thermal ALD of CuAl2 on Al/Cu-terminated θ-CuAl2(101) from Cu(dmap)2, then AlCl3, then H2, doses: 10 Pa for 2 s then 100 Pa for 10 s then 100 Pa for 10 s, with 5 s purges, dmap: 1-dimethylamino-2-propoxide by a mean-field microkinetic model on r²SCAN+rVV10//rev-vdW-DF2 (worse than guessing on published processes) (remark: this model missed its lab check; the precursor already loosens a ligand as it lands; the model has no sink for the precursor's carbon, so any that stays limits growth; saturation is unsure, as dense layers rebuild the surface; no growth of CuAl2, with solid Al2O3 favoured; that may be false, as this functional puts deposition too far uphill) -> net per-cycle Al growth at 200 °C 0.00 atoms/nm², net per-cycle Cu growth at 200 °C 0.034 atoms/nm², net per-cycle Al growth at 300 °C 0.00 atoms/nm², net per-cycle Cu growth at 300 °C 0.00 atoms/nm²